DFT results

- orthorhombic ordered Mg₀.₅Hg₀.₅F₂ (Cmmm), +1.6% (100) biaxial strain, out-of-plane dimension fixed: LDA energy relative to the unstrained cell 4.611 meV/atom, mean in-plane stress, positive in tension 4.032 GPa
- cubic Laves phase ThRu₂, +2% isotropic strain within the (001) plane: r²SCAN energy relative to the unstrained cell 0.826 meV/atom, mean in-plane stress, positive in tension 0.675 GPa
- trigonal Mg₈S₄Se₃Te (P3m1), +2.25% isotropic strain within the (0001) plane: r²SCAN energy relative to the unstrained cell 7.155 meV/atom, mean in-plane stress, positive in tension 2.034 GPa
- rhombohedral CoCu₅Sn₆ (R3̄), -3% isotropic strain within the (0001) plane: SevenNet-l3i5 (machine-learned potential) energy relative to the unstrained cell 11.93 meV/atom, mean in-plane stress, positive in tension -3.332 GPa
- CsSnCl2Br (P4/mmm), +1% biaxial strain in the (001) plane: r²SCAN energy relative to the unstrained cell 1.168 meV/atom, mean in-plane stress, positive in tension 0.601 GPa
- orthorhombic HfPtSi (Pnma), -1.5% uniaxial deformation along [001]: PET-OMat-S+D3(BJ) (machine-learned potential) energy relative to the unstrained cell 3.498 meV/atom, uniaxial stress, positive in tension -4.765 GPa
- monoclinic La₂ScInO₆ (P2₁/c), applied [010]–[001] shear of +2.25%: MACE-MPA-0+D3(BJ) (machine-learned potential) energy relative to the unstrained cell 1.532 meV/atom, shear stress 1.590 GPa
- GeSi5 (C2/m), +1% uniaxial strain along [010]: Tersoff (force field) energy relative to the unstrained cell 0.903 meV/atom, uniaxial stress, positive in tension 1.419 GPa
- cubic Sc₄Co₇Ge₆ (Im3̄m), [111] axis strained by +1.6%, remaining dimensions unchanged: PET-OMAD-S (machine-learned potential) energy relative to the unstrained cell 2.952 meV/atom, uniaxial stress, positive in tension 4.276 GPa
- tetragonal ordered Cd₀.₅Hg₀.₅Se (P4̄m2), -0.5% isotropic strain within the (001) plane: SevenNet-l3i5+D3(BJ) (machine-learned potential) energy relative to the unstrained cell 0.148 meV/atom, mean in-plane stress, positive in tension -0.162 GPa
- trigonal SrCd₂As₂ (P3̄m1), [11̄00] axis strained by +3%, remaining dimensions unchanged: PET-MAD-S 1.6 (machine-learned potential) energy relative to the unstrained cell 6.632 meV/atom, uniaxial stress, positive in tension 2.668 GPa
- rhombohedral Li₂TiWO₆ (R3), -2.25% uniaxial deformation along [0001]: PBE energy relative to the unstrained cell 3.402 meV/atom, uniaxial stress, positive in tension -4.435 GPa
- trigonal BeZnSeTe (P3m1), +1.5% (0001) biaxial strain, out-of-plane dimension fixed: PBE energy relative to the unstrained cell 4.133 meV/atom, mean in-plane stress, positive in tension 1.926 GPa
- TiO₂(B), +1.6% (001) biaxial strain, out-of-plane dimension fixed: GFN1-xTB (tight binding) energy relative to the unstrained cell 5.540 meV/atom, mean in-plane stress, positive in tension 5.003 GPa
- trigonal ordered Mg₀.₅Zn₀.₅O (P3m1), +1.6% isotropic strain within the (0001) plane: rigid-ion Morse (force field) energy relative to the unstrained cell 2.433 meV/atom, mean in-plane stress, positive in tension 1.864 GPa
- SnSe, two-dimensional structure, strained +2% along both in-plane axes: LDA energy relative to the unstrained cell 7.142 meV/atom, mean in-plane stress, positive in tension 1.198 N/m
- CaCO3 (Pnma), -2% uniaxial strain along [001]: PBE energy relative to the unstrained cell 0.728 meV/atom, uniaxial stress, positive in tension -0.756 GPa
- ZrMnAuIn (P4mm), +2% biaxial strain in the (110) plane: PBE (remark: doubtful) energy relative to the unstrained cell 7.270 meV/atom
- pyrochlore Hg₂Nb₂O₇, +1% (001) biaxial strain, out-of-plane dimension fixed: MACE-MPA-0 (machine-learned potential) energy relative to the unstrained cell 2.534 meV/atom, mean in-plane stress, positive in tension 2.876 GPa
- TaNbP2 (Imm2), +1% biaxial strain in the (001) plane: r²SCAN energy relative to the unstrained cell 3.941 meV/atom, mean in-plane stress, positive in tension 3.993 GPa
- hexagonal ordered Ta₀.₅Nb₀.₅C (P6̄m2), +2.25% isotropic strain within the (101̄0) plane: LDA (remark: doubtful: it includes the strain energy of another functional's geometry) energy relative to the unstrained cell 34.19 meV/atom
- cubic Co₃NiFe₄ (Im3̄m), -3% uniaxial deformation along [001]: EAM (force field) energy relative to the unstrained cell 1.925 meV/atom, uniaxial stress, positive in tension -1.787 GPa
- rhombohedral ScAlO₃ (R32), +1.5% uniaxial deformation along [0001]: PBEsol energy relative to the unstrained cell 1.740 meV/atom, uniaxial stress, positive in tension 3.890 GPa
- trigonal Co₂Au₃In₃ (P3m1), +1.5% uniaxial deformation along [0001]: LDA (remark: doubtful) energy relative to the unstrained cell 0.355 meV/atom
- delta-WN, -2.25% (0001) biaxial strain, out-of-plane dimension fixed: PET-OMAD-S (machine-learned potential) energy relative to the unstrained cell 26.56 meV/atom, mean in-plane stress, positive in tension -19.88 GPa
- B2 RbBr, +2.25% uniaxial deformation along [110]: SevenNet-l3i5+D3(BJ) (machine-learned potential) energy relative to the unstrained cell 1.049 meV/atom, uniaxial stress, positive in tension 0.419 GPa
- tetragonal V₂RuFe (P4/mmm), +0.8% isotropic strain within the (100) plane: CHGNet 0.3.0 (machine-learned potential) energy relative to the unstrained cell 0.572 meV/atom, mean in-plane stress, positive in tension 0.902 GPa
- monoclinic MgZnSi₂N₄ (Pc), applied [010]–[001] shear of +1.8%: PBE+D4 (remark: doubtful: it includes the strain energy of another functional's geometry) energy relative to the unstrained cell 1.117 meV/atom
- w-BN (P6₃mc), +1% isotropic strain within the (101̄0) plane: PBEsol energy relative to the unstrained cell 3.549 meV/atom, mean in-plane stress, positive in tension 9.977 GPa
- monoclinic In₄GaAlN₆ (Cm), +2% uniaxial deformation along [001]: PBE (remark: doubtful: it includes the strain energy of another functional's geometry) energy relative to the unstrained cell -0.237 meV/atom
- tetragonal MgSnZn₂O₄ (P4̄2m), -0.8% uniaxial deformation along [001]: PBE+D3 (remark: doubtful: it includes the strain energy of another functional's geometry) energy relative to the unstrained cell 0.188 meV/atom
- trigonal HfZrMo₄N₆ (P3m1), -0.8% isotropic strain within the (0001) plane: PET-OMat-S (machine-learned potential) energy relative to the unstrained cell 1.903 meV/atom, mean in-plane stress, positive in tension -3.651 GPa